Computed values

At the DD-PBE0 on HSE06 geometries level, a substitutional Au impurity at the Ga site in GaP (q = +1, S = 3/2, approximately Td symmetry) (remark: the ground state is unsure) shows a total gold spin population of 0.47 electrons, a total gallium spin population of 0.32 electrons and a total phosphorus spin population of 2.21 electrons.